Calculated properties

MgZn3Ga2P2N8 (space group P1) / HSE06 / effective mass of electrons: 0.32 m0
orthorhombic Ti3MoC3 (space group Cmcm, no. 63), (001) face, 10.7 Å thick layer / HSE12s (remark: doubtful: it includes the strain energy of another functional's geometry) / E_surf: 1.92 J m-2
orthorhombic ZrIrGa2 (space group Cmcm, no. 63), (001) face, 12.8 Å thick layer / HSE06 (remark: doubtful: it includes the strain energy of another functional's geometry) / E_surf: 1.77 J m-2
orthorhombic CaLa3Pt2 (space group Pmc21, no. 26), neutral Ca-on-Pt antisite defect (Ca_{Pt}) (next to 2 Ca and 5 La), 24-site supercell, all Δμ = 0 relative to the elemental phases / rMS-RPBEl (remark: doubtful: it includes the strain energy of another functional's geometry) / formation energy E_f: 4.46 eV